First-principles data

| Formula | Space group | System | Method | Remark | Result |
|---|---|---|---|---|---|
| KGe₂V₃O₉ | P6₃/mmc | - | r2SCAN+U | - | K-projected mean phonon frequency 110 cm⁻¹; Ge-projected mean phonon frequency 302 cm⁻¹; V-projected mean phonon frequency 291 cm⁻¹; O-projected mean phonon frequency 463 cm⁻¹ |
| BaMgSnSb₂ | Cmc2₁ | - | r2SCAN with spin–orbit coupling | The undoped crystal's own electrons and holes change the coefficient by 10 μV/K or more up to 10²¹ per cm³ at 300 K, up to 10²¹ at 600 K and up to 10²¹ at 900 K, and the second set's often at heavier doping and lower temperature too. Those values, of which some even have their sign reversed, hang on the overlap, and on giving electrons and holes the same relaxation time. r2SCAN can close a real gap. HSE06 gives these bands no gap | σ/τ (undoped, 300 K) 38 ×10¹⁸ per Ω m s; σ/τ (undoped, 600 K) 40 ×10¹⁸ per Ω m s; σ/τ (undoped, 900 K) 41 ×10¹⁸ per Ω m s |
| SrMgSi₂P₄ | I-4 | - | r²SCAN | signs depend on the cell's orientation | purely electronic Pockels coefficient r51 0.99 pm/V; purely electronic Pockels coefficient r63 -0.44 pm/V; purely electronic Pockels coefficient r13 0.88 pm/V; purely electronic Pockels coefficient r41 -0.49 pm/V |
| CBBF (CsBe₂(BO₃)F₂) | R32 | - | r²SCAN | signs depend on the cell's orientation | purely electronic Pockels coefficient r11 -0.38 pm/V; purely electronic Pockels coefficient r41 0.00 pm/V |
| Ca3ZnON2 | P4/mmm | at 300 K | r²SCAN | - | phonon frequency at 50% of cumulative κ_lat (grain size 100 nm) 117 cm⁻¹; phonon frequency at 90% of cumulative κ_lat (grain size 100 nm) 320 cm⁻¹ |
| MnPd₇ | Fm-3m | - | r²SCAN | without LO-TO splitting | top zone-centre optical mode 230 cm⁻¹ |
| CrWF₆ | R-3 | T = 300 K | r2SCAN+U | - | upper cut-off frequency enclosing 50% of the integrated spectral thermal conductivity κ(ω) 53 cm⁻¹; upper cut-off frequency enclosing 90% of the integrated spectral thermal conductivity κ(ω) 126 cm⁻¹ |
| InAsS₃ | Cmc2₁ | - | r2SCAN+rVV10 | - | mean atomic volume 21.8 Å^3/atom |
| Ir₃Si₄ | Pnma | - | r²SCAN | - | phonon free energy Fph(50 K) 48 meV atom⁻¹; phonon free energy Fph(100 K) 45 meV atom⁻¹; phonon free energy Fph(200 K) 33 meV atom⁻¹; phonon free energy Fph(298 K) 11 meV atom⁻¹; phonon free energy Fph(600 K) -96 meV atom⁻¹; phonon free energy Fph(1000 K) -295 meV atom⁻¹ |
| YNiBC | P4/nmm | - | r2SCAN with spin–orbit coupling | The undoped crystal's own electrons and holes change the coefficient by 10 μV/K or more up to 10²¹ per cm³ at 300 K, up to 10²¹ at 600 K and up to 10²¹ at 900 K, and the second set's often at heavier doping and lower temperature too. Those values, of which some even have their sign reversed, hang on the overlap, and on giving electrons and holes the same relaxation time. r2SCAN can close a real gap. HSE06 gives these bands no gap | ratio of a-axis electrical conductivity to relaxation time at 300 K without doping 250 ×10¹⁸ per Ω m s; ratio of a-axis electrical conductivity to relaxation time at 600 K without doping 240 ×10¹⁸ per Ω m s; ratio of a-axis electrical conductivity to relaxation time at 900 K without doping 250 ×10¹⁸ per Ω m s; c-axis electrical conductivity per relaxation time σ/τ of the undoped material at 300 K 210 ×10¹⁸ per Ω m s; c-axis electrical conductivity per relaxation time σ/τ of the undoped material at 600 K 210 ×10¹⁸ per Ω m s; c-axis electrical conductivity per relaxation time σ/τ of the undoped material at 900 K 200 ×10¹⁸ per Ω m s |
| ScInSe₃ | Cmc2₁ | mobile holes (h⁺) | HSE06 with spin–orbit coupling | - | thermopower at 300 K for a doping level of 1e+18 cm⁻³ 458 μV/K; thermopower at 300 K for a doping level of 1e+19 cm⁻³ 265 μV/K; thermopower at 300 K for a doping level of 1e+20 cm⁻³ 101 μV/K; thermopower at 300 K for a doping level of 1e+21 cm⁻³ 32 μV/K |
| Ba₂(BO₃)Br | P-3m1 | T = 300 K | r²SCAN | - | upper cut-off frequency enclosing 50% of the integrated spectral thermal conductivity κ(ω) 37 cm⁻¹; upper cut-off frequency enclosing 90% of the integrated spectral thermal conductivity κ(ω) 102 cm⁻¹ |